Computed values

HSE06-D3//r²SCAN+rVV10 predicts that GaMe3 adsorbed on GaN(0001), with H on three in four of the top Ga atoms (coverage 0.95 per nm², reacted: split into GaC2H6 (on H) and CH3 (on Ga), 1 Ga-C bond opened) (remark: not checked against measurements; the slab has an unscreened polarization field; other products may be lower) has a reactive adsorption energy E_ads vs. gas-phase adsorbate (more negative = stronger binding) of -2.15 eV.
r²SCAN+rVV10 gives SiH2(NEt2)2 adsorbed on fluorinated bixbyite In2O3(111), with 3.4 bridging F per nm² (coverage 0.56 per nm², reacted: its Si on 1 O, rearranged, and in the adsorbate 1 Si-H bond opened and 1 N-H bond formed) (remark: not checked against measurements; electrons probably enter the slab's conduction band, so it's sensitive to the cell and method; other products may be lower) a reactive adsorption energy E_ads vs. gas-phase adsorbate (more negative = stronger binding) of -2.60 eV.
ωB97M-V//r²SCAN+rVV10 gives HCOOH/Si(100)-(2×1)-F (one F bonded to each dimer atom) (coverage 0.85 per nm², reacted: 1 of its O on 1 Si, its C on 1 Si, inserted into a surface bond, and in the surface 1 Si-Si bond opened) (remark: not checked against measurements; other products may be lower) a reactive adsorption energy E_ads vs. gas-phase adsorbate (more negative = stronger binding) of -1.58 eV.
rev-vdW-DF2//r²SCAN+rVV10 gives SiHMe3 adsorbed on hydroxylated bixbyite Y2O3(111), with 3.1 bridging OH per nm² (coverage 0.52 per nm², reacted: split into SiC3H9 (on O) and H (on Y), 1 Si-H bond opened) (remark: not checked against measurements; other products may be lower) a reactive adsorption energy E_ads vs. gas-phase adsorbate (more negative = stronger binding) of -1.01 eV.
rev-vdW-DF2//r²SCAN+rVV10 predicts that BCl3/α-Al2O3(0001), hydroxylated (terminal OH: 5.1 nm⁻², bridging OH: 5.1 nm⁻²) (coverage 0.73 per nm², reacted: split into BCl2 (on O) and Cl (on Al), 1 B-Cl bond opened) (remark: not checked against measurements; other products may be lower) has a reactive adsorption energy E_ads vs. gas-phase adsorbate (more negative = stronger binding) of -2.02 eV.
r²SCAN+rVV10 predicts that Zr(NMe2)4 adsorbed on bare TiN(111), ending in Ti (coverage 0.68 per nm², reacted: split into ZrC8H22N4 (on Ti) and 2 × H (on Ti), 2 C-H bonds opened) (remark: this method missed its lab check; the slab's magnetism is unchecked; the slab's magnetism is probably much exaggerated; other products may be lower) has a reactive adsorption energy E_ads vs. gas-phase adsorbate (more negative = stronger binding) of -8.03 eV.
rev-vdW-DF2//r²SCAN+rVV10 gives SiMe3(NMe2) adsorbed on bare tetragonal SrTiO3(001), TiO2-ended (coverage 0.83 per nm², reacted: split into SiC4H12N (on O and Ti) and CH3 (on Ti), 1 Si-C bond opened) (remark: not checked against measurements; the real surface's reconstruction is left out; other products may be lower) a reactive adsorption energy E_ads vs. gas-phase adsorbate (more negative = stronger binding) of -1.31 eV.
rev-vdW-DF2 predicts that MoO2Cl2 on the bare copper (110) surface (coverage 0.93 per nm², reacted: split into MoO2Cl (on Cu) and Cl (on Cu), 1 Mo-Cl bond opened) (remark: the same calculation in r2SCAN+rVV10 missed its lab check; other products may be lower) has a reactive adsorption energy E_ads vs. gas-phase adsorbate (more negative = stronger binding) of -2.31 eV.
HSE06-D3//r²SCAN+rVV10 predicts that SiHMe3 adsorbed on fluorinated rutile TiO2(110), with 5.2 terminal F and 5.2 bridging F per nm² (coverage 0.87 per nm², reacted: split into SiC2H6F2 (with F2 from the surface, unbound) and CH4 (unbound), 1 Si-H and 1 Si-C bonds opened and 1 C-H bond formed) (remark: not checked against measurements; electrons probably enter the slab's conduction band, so it's sensitive to the cell and method; depends on the slab's thickness; the surface is metastable, as it has a lower form; other products may be lower) has a reactive adsorption energy E_ads vs. gas-phase adsorbate (more negative = stronger binding) of -2.97 eV.
rev-vdW-DF2//r²SCAN+rVV10 predicts that CO adsorbed on bare Ge(111), with adatoms and rest atoms (2×2) (coverage 0.60 per nm², reacted: its C on 2 Ge, inserted into a surface bond, and in the surface 1 Ge-Ge bond opened) (remark: the same calculation in r2SCAN+rVV10 missed its lab check; other products may be lower) has a reactive adsorption energy E_ads vs. gas-phase adsorbate (more negative = stronger binding) of -0.30 eV.
RPBE-D3//r²SCAN+rVV10 gives HBr adsorbed at the bare (110) facet of InAs (coverage 0.64 per nm², reacted: split into Br (on In) and H (on As), 1 Br-H bond opened) (remark: the same calculation in r2SCAN+rVV10 missed its lab check; other products may be lower) a reactive adsorption energy E_ads vs. gas-phase adsorbate (more negative = stronger binding) of -1.10 eV.
vdW-DF2 gives GaMe3 adsorbed on bare tetragonal W2N(001), of the β-Mo2N type (coverage 0.68 per nm², reacted: split into GaCH3 (on W) and 2 × CH3 (on W), 2 Ga-C bonds opened) (remark: the same calculation in r2SCAN+rVV10 missed its lab check; the surface is metastable, as it has a lower form; other products may be lower) a reactive adsorption energy E_ads vs. gas-phase adsorbate (more negative = stronger binding) of -2.66 eV.